Q: What does PBEsol give for Ba3SrPo4 (space group Pm-3m)?
A: The cell volume per atom is 43 Å^3/atom.